We ran r2SCAN with semicore states on an O atom (bonded to 2 Ga and 2 Zn at 1.87 to 2.29 Å) in amorphous In-Ga-Zn-O (In:Ga:Zn = 1:1:2) (undefected host, quenched structure no. 8) (remark: such values missed their lab check; a learned potential made the glass) and found that its nuclear quadrupole coupling constant C_Q of ¹⁷O is 3.84 MHz.

When the product complex of the gas-phase ligand exchange WOCl4 + In(CH3)3 → WO(CH3)Cl3 + In(CH3)2Cl (singlet) is calculated with ωB97X-D3(BJ), the length of the W–Cl bond that is cleaved in the reaction is 2.65 Å, the MBO(W–Cl) for the bond broken during the reaction is 0.50, the length of the In–C bond that is cleaved in the reaction is 3.93 Å, the MBO(In–C) for the bond broken during the reaction is 0.00, the W–C distance (bond formed in the reaction) is 2.14 Å and the MBO(W–C) for the bond formed during the reaction is 1.09.

When the polar Pca2₁ phase of HfO$_2$ with 3.12 cat.% Be and compensating vacancies on 1.56% of O sites (ε = -2% (biaxial), (111) film, Hf$_{31}$BeO$_{63}$ SQS supercell, uniform P reversal, spacer and polar layers trading places) is calculated with DFT (LDA) (remark: the same calculation in r2SCAN+rVV10 missed its lab check; real films switch at far lower fields), the intrinsic coercive field from the maximum slope of the switching path, forward is 13.7 MV/cm and the E$_c$ (intrinsic, max. path slope, backward) is 15.4 MV/cm.

We ran DFT (r2SCAN) on lithium-doped CdTe (F-43m) with a dopant concentration of 4.5×10²⁰ atoms/cm³ (3.12% of the cadmium replaced) (dopants: neutral and periodic, lattice: undoped r2SCAN+rVV10, site symmetry: -43m) (remark: not checked against measurements) and found that its ⟨d$_{NN}$⟩ around Li is 2.731 Å, its Li off-centering distance is 0.00 Å and its mean NN distance d$_{NN}$ of the replaced atom (undoped host) is 2.822 Å.

We ran DFT-PBEsol on a single Ag atom adsorbed at the B step edge (triangular microfacet) of Pd(111) (remark: the same calculation in r2SCAN+rVV10 missed its lab check on metal adatoms; the program warned about an electronic state) and found that its adsorption energy at the step foot, relative to the free atom (negative = bound) is -3.279 eV.

We ran DFT (r2SCAN) on fcc Rh Σ3(112)[1$\bar{1}$0] symmetrical tilt grain boundary with Ti solute (solute swapped for a Rh atom 4.3 Å from the plane of the boundary, one per 0.71 nm² of boundary area) (remark: this method missed its lab check) and found that its segregation energy relative to a substitutional site in bulk Rh (negative = favorable segregation) is -0.10 eV.

We ran harmonic transition-state theory on optB88-vdW//rev-vdW-DF2 on the splitting of Ni(PF$_3$)$_4$* into Ni(PF$_3$)$_3$* and PF$_3$* on the Ni$_2$Al$_3$(10$\bar{1}$1) surface with aluminum as the outermost layer (remark: the same calculation in rev-vdW-DF2 missed its lab check on barriers; an adsorbate has partly split; only an estimate, as no saddle converged) and found that its log₁₀(k_−1/s⁻¹), reverse step, per site with θ = 1 for each reacting adsorbate, T = 300 °C is -13.7.

We ran r2SCAN on PBEsol geometries on amorphous Ru$_{54}$Mo$_{36}$N$_{10}$ (a-Ru$_{54}$Mo$_{36}$N$_{10}$) (melt-and-quench method) (remark: a learned potential made the glass) and found that its density of states at the Fermi energy N(E$_F$) is 0.76 states/(eV atom).

When gaseous P(O)H (name: hydridooxophosphorus) is calculated with binary-encounter-Bethe (BEB) theory on G0W0 levels//ωB97X-D3(BJ) (remark: not checked against measurements), the total electron ionization cross section at 100 eV is 5.07 Å², the total electron ionization cross section at 200 eV is 4.08 Å², the total electron ionization cross section at 500 eV is 2.42 Å² and the total electron ionization cross section at 1000 eV is 1.47 Å².

When gaseous FeCpH(CO) (name: carbonyl(cyclopentadienyl)hydridoiron) is calculated with binary-encounter-Bethe (BEB) theory on G0W0 levels//ωB97X-D3(BJ) (remark: not checked against measurements), the total electron ionization cross section at 8 eV is 0.00155 Å², the total electron ionization cross section at 10 eV is 0.414 Å², the total electron ionization cross section at 12 eV is 1.36 Å², the total electron ionization cross section at 15 eV is 3.07 Å², the total electron ionization cross section at 20 eV is 6.72 Å² and the total electron ionization cross section at 30 eV is 12.4 Å².

We ran hybrid DFT (HSE06) on F on O's site next to F on O's site in theta-Al2O3 (C2/m) (in its lowest form at each charge) (remark: not checked against measurements) and found that its relaxation volume ΔV$_{rel}$ of the -1 charge state, Fermi energy at the valence band edge is 9.0 Å3 and its relaxation volume for q = -1, E$_F$ at the CBM is 1.8 Å3.

We ran r2SCAN-D4/SMD//B3LYP-D4 on the aqueous reaction HOCl + H15FOSi10 (SMILES O[Si]1(F)[SiH]2[SiH2][SiH]3[SiH2][SiH]([SiH2]2)[SiH2][SiH]1[SiH2]3) → HCl + H15FO2Si10 (SMILES O[Si]1(F)O[SiH]2[SiH2][SiH]3[SiH2][SiH]([SiH2]2)[SiH2][SiH]1[SiH2]3) (1 M undissociated species in pure water, implicit solvent only) (remark: checked against only a few measurements) and found that its Gibbs free energy of reaction at 25 °C is -426.5 kJ/mol.

When wurtzite GaN co-doped with Zn (8.33% of cation sites) and Si (8.33% of cation sites) ((0001)-oriented film at 0% epitaxial strain, biaxial, one Ga$_{40}$Zn$_4$Si$_4$N$_{48}$ special quasirandom structure, uniform switching through the hexagonal layered (h-BN-type) phase) is calculated with r2SCAN+rVV10, the V‡ per cation site is 21.63 Å3, the c/a at the transition state is 1.580 and the calculated band-gap energy (at the transition state) is 2.1 eV.

When the band of the Si-N stretch of NH2 bonded to Si (2 modes per cell) at the reacting site after the step N-H* + Hf(NMe2)4 → N-Hf(NMe2)3* + HNMe2 on β-Si$_3$N$_4$(10$\bar{1}$0) with surface densities of 4.5 nm⁻² for NH$_2$ and 4.5 nm⁻² for NH (cell area 1.3 nm²) is calculated with r2SCAN+rVV10 (remark: such values missed their lab check in r2SCAN+rVV10; the product may have lower forms), the harmonic band position averaged over modes with intensities as weights is 814 cm⁻¹ and the harmonic wavenumber after deuteration (H → D) is 785 cm⁻¹.

When perovskite-structured BaTiO$_3$ (pseudomorphic (111) layer, equibiaxial strain -2%, crystal symmetry R3m, pseudocubic axis convention a ≤ b ≤ c) is calculated with DFT (LDA) (remark: the same calculation in r2SCAN+rVV10 missed its lab check; the cell is polar, so this may be a frozen ferroelectric's response; r2SCAN+rVV10 missed a lab check of how strain shifts anatase's soft mode), the soft-mode fraction of the ionic dielectric constant along a is 0.70, the soft-mode fraction of the ionic dielectric tensor component ε$_{ion}$,bb is 0.70 and the ratio of the soft-mode dielectric strength to the ionic permittivity along c is 0.70.

We ran HSE06 on r2SCAN geometries on a Zn atom (with a share of the trapped electrons; neighbours O at 1.96, 2.06 and 2.20 Å; nearest metal Zn at 2.42 Å; 2.44 Å from the defect) at interstitial H (charge -1; as a hydroxyl; nearest metals Zn at 2.3 Å, Zn at 2.3 Å, Zn at 2.4 Å, Zn at 2.6 Å and Zn at 2.9 Å) in amorphous GaZnO_x (Ga/Zn = 1/5) (remark: such values missed their lab check; a learned potential made the glass; it may ionize in a larger cell; metals trap two of the electrons, and in HSE06 such forms are almost never as stable as charge +1; includes a lasting rearrangement of the glass) and found that its electric quadrupole interaction constant C_Q(⁶⁷Zn) is -25.6 MHz and its quadrupolar asymmetry parameter η$_Q$ is 0.68.

When the gas-phase conversion of Sn(CH$_3$)(OH)$_3$ to Sn(OH)$_4$ via protonolysis by H$_2$O with release of CH$_4$ is calculated with transition-state theory with Eckart tunneling on PW6B95-D3(BJ)//ωB97X-D3(BJ) (remark: the same calculation in ωB97M-V missed its lab check on rates), the log10 k at 100 °C (high-pressure limit, k in cm³ molecule⁻¹ s⁻¹) is -32.3, the log10 k at 200 °C (high-pressure limit, k in cm³ molecule⁻¹ s⁻¹) is -28.6, the log10 k at 300 °C (high-pressure limit, k in cm³ molecule⁻¹ s⁻¹) is -26.1 and the log10 k at 400 °C (high-pressure limit, k in cm³ molecule⁻¹ s⁻¹) is -24.2.

We ran DD-PBE0 on r2SCAN geometries on an interstitial W atom in a-SiOₓ (x = 1.5) (+2 charge state, Fermi level at the middle of the gap, averaged over supercells using the most stable site in each) (remark: not checked against measurements; the glass is a bond-switching model; the glass settled further in some cells) and found that its formation energy with μ_W set to the energy of an isolated W atom is -0.39 eV.

We ran HSE06 ΔSCF on r2SCAN+rVV10 geometries on a C atom (in C11H20O2; bonded to 3 H and C; one of 6 alike) of reacted 2,2,6,6-tetramethyl-3,5-heptanedione (enol) (turned into C12H23O2 (with CH3 from the slab, on Si)) on a-SiO$_2$ carrying 2.1 trimethylsilyloxy groups and 2.1 OH per square nanometre (adsorption density 0.69 nm⁻²) (remark: not checked against measurements; one small patch, and a learned potential made the glass; the surface is metastable, as it has a lower form; other products may be lower) and found that its core-level C 1s binding-energy shift (relative to C bonded to 3 H and C in gaseous Hthd, a mean over 6 such atoms) is -0.99 eV.

When a free-standing TiO$_2$(110) thin film (rutile, P42/mnm, 6 cation layers) (p(2×1), clean surfaces, 2 substitutional La at Ti sites with 1 O vacancy per 38 Å² cell, dopants in the middle of the film) is calculated with one-shot HSE06 on r2SCAN+rVV10 orbitals and geometries (remark: not checked against measurements; the k-mesh can miss a band edge), the E$_{vac}$ − E$_{VBM}$ at the surface with the higher E$_{vac}$ is 8.58 eV and the ionization energy of the surface with the lower vacuum level is 8.05 eV.

We ran optB86b-vdW on r2SCAN geometries on Li$_\text{V}$ in vanadium nitride (P$\bar{6}$m2) (remark: not checked against measurements) and found that its defect formation energy of dissolved Li, chemical potentials fixed by bulk Li and bulk V is 3.00 eV.

When the Al$_\text{Ge}$–S$_\text{Ge}$ pair in germanium (at the measured lattice, charge 0, spin 1/2, about C3v symmetry, nucleus: S with 1 Al at 2.41 Å and 3 Ge at 2.51 to 2.52 Å, part of the defect, 2.51 Å from the atom with the most spin) is calculated with hybrid DFT (HSE06) (remark: the cell is far too small for this state; sensitive to the k-mesh), the C$_Q$(³³S) is 9.30 MHz, the electric field gradient asymmetry parameter is 0.00, the spin density integrated over the atom's Voronoi cell is 0.057 electrons, the PAW-sphere s spin population of the atom is 0.049 electrons, the p-orbital spin population in the atom's PAW sphere is -0.009 electrons and the integrated d spin density inside the atomic PAW sphere is 0.003 electrons.

When an O atom (bonded to 2 Ga and 1 Zn; 3.22 Å from the defect) at an O vacancy holding one H (charge +1; as H on metal; the missing O was bonded to 1 Ga and 2 Zn; nearest metals Zn at 2.0 Å, Ga at 2.1 Å, Zn at 2.3 Å, Ga at 2.9 Å and Ga at 3.2 Å) in amorphous Ga-Zn oxide (Ga:Zn = 1:1) is calculated with LAK on r2SCAN geometries (remark: such values missed their lab check; a learned potential made the glass), the nuclear quadrupole coupling constant C_Q of ¹⁷O is -5.32 MHz.

We ran r2SCAN+rVV10 on Sr/Ta-codoped HfO$_2$ in the antipolar Pbca phase, 6.25 cation% Sr and 12.5 cation% Ta (relaxed lattice parameters and positions (zero stress), one Hf$_{26}$Ta$_4$Sr$_2$O$_{64}$ SQS, no configurational averaging) and found that its average Bader charge of Ta is 3.03 e, its average Bader charge of Hf is 2.73 e, its average Bader charge of Sr is 1.58 e and its average Bader charge of O is -1.35 e.